Simulation summary

| Compound | Space group | Theory | Remark | Result |
|---|---|---|---|---|
| Zn(IO3)(OH) | Cc | r2SCAN and r2SCAN+rVV10 | signs depend on the cell's orientation | Pockels coefficient (r42) 4.33 pm/V; Pockels coefficient (r31) -3.35 pm/V; Pockels coefficient (r23) 3.16 pm/V; Pockels coefficient (r13) 2.95 pm/V; Pockels coefficient (r33) 2.67 pm/V; Pockels coefficient (r21) -1.93 pm/V |
| cubic ZrPtSn | F4̄3m | r2SCAN | signs depend on the cell's orientation | Pockels coefficient (r41) 0.17 pm/V |
| Cd3BeTe4 | P-43m | r2SCAN and r2SCAN+rVV10 | signs depend on the cell's orientation | Pockels coefficient (r41) -3.91 pm/V |
| orthorhombic GaVO₄ | Pnc2 | r2SCAN | signs depend on the cell's orientation | Pockels coefficient (r42) 11.9 pm/V; Pockels coefficient (r33) 8.73 pm/V; Pockels coefficient (r51) 5.51 pm/V; Pockels coefficient (r23) 5.01 pm/V; Pockels coefficient (r13) 3.69 pm/V |
| SrAlSi5O2N7 | P1 | r2SCAN | signs depend on the cell's orientation | Pockels coefficient (r63) 0.83 pm/V; Pockels coefficient (r31) 0.69 pm/V; Pockels coefficient (r32) -0.62 pm/V; Pockels coefficient (r61) -0.61 pm/V; Pockels coefficient (r52) 0.43 pm/V; Pockels coefficient (r42) 0.42 pm/V |
| triclinic ZnGa₂TeS₃ | P1 | r2SCAN | signs depend on the cell's orientation | Pockels coefficient (r22) 0.78 pm/V; Pockels coefficient (r23) 0.66 pm/V; Pockels coefficient (r51) -0.64 pm/V; Pockels coefficient (r61) 0.46 pm/V; Pockels coefficient (r62) 0.36 pm/V; Pockels coefficient (r12) 0.36 pm/V |
| NaHSO4·H2O | Cc | r2SCAN | signs depend on the cell's orientation | Pockels coefficient (r11) 0.91 pm/V; Pockels coefficient (r51) 0.80 pm/V; Pockels coefficient (r42) 0.52 pm/V; Pockels coefficient (r13) -0.27 pm/V |
| monoclinic Mg₂Cd₂Te₃Se | C2 | r2SCAN and r2SCAN+rVV10 | signs depend on the cell's orientation | Pockels coefficient (r61) 2.86 pm/V; Pockels coefficient (r32) -2.74 pm/V; Pockels coefficient (r43) -2.69 pm/V; Pockels coefficient (r12) 2.53 pm/V; Pockels coefficient (r41) -2.01 pm/V; Pockels coefficient (r52) -1.78 pm/V |
| tetragonal BaSe₃ | P4̄2₁m | r2SCAN and r2SCAN+rVV10 | signs depend on the cell's orientation | Pockels coefficient (r63) 1.05 pm/V; Pockels coefficient (r41) 0.79 pm/V |
| hexagonal Sr₄OI₆ | P6₃mc | r2SCAN and r2SCAN+rVV10 | signs depend on the cell's orientation | Pockels coefficient (r51) -0.82 pm/V; Pockels coefficient (r13) -0.40 pm/V; Pockels coefficient (r33) -0.04 pm/V |
| orthorhombic WO₂Cl₂ | Pmc2₁ | r2SCAN and r2SCAN+rVV10 | signs depend on the cell's orientation | Pockels coefficient (r33) 28.1 pm/V; Pockels coefficient (r13) 3.79 pm/V; Pockels coefficient (r51) 0.87 pm/V; Pockels coefficient (r42) 0.69 pm/V; Pockels coefficient (r23) 0.19 pm/V |
| BeZnGe2As4 | I-4 | r2SCAN | signs depend on the cell's orientation | Pockels coefficient (r63) -2.22 pm/V; Pockels coefficient (r41) -2.19 pm/V; Pockels coefficient (r51) 0.37 pm/V; Pockels coefficient (r13) 0.31 pm/V |